First-principles data

K₂AuGaH₆ (Fm3̄m, no. 225) (under an applied pressure of 3 GPa) was studied in DFT-PBE, where its density of states within about 0.2 eV of the Fermi level equals 0.126 states/eV per atom. Within DFT-r2SCAN, Nb₃B₄ (Immm, no. 71) (-1% (001) biaxial strain) is found to have a density of states within about 0.2 eV of the Fermi level of 0.279 states/eV per atom. Ca₂TiSnO₆ (P4/mmm, no. 123) was studied in MACE-MPA-0 (machine-learned potential), where its energy of formation equals -2.72 eV/atom. A freestanding sheet of NbSSe was studied in DFT (LDA), where its work function equals 6.03 eV. Within DFT-r2SCAN, a freestanding sheet of Al₂TeSe is found to have a lowest optical phonon at the zone centre (negative if imaginary) of 56.46 cm⁻¹. Within DFT-PBEsol, Cd3SeTe2 (P3m1) is found to have a calculated band gap of 0.19 eV. InAl2P2As (Imm2) was studied in GFN1-xTB (tight binding) (remark: without LO-TO splitting), where its top optical phonon equals 398 cm-1. Within rev-vdW-DF2, rhenium ditelluride (R3m, no. 160) is found to have a volume of 26.0 Å³/atom.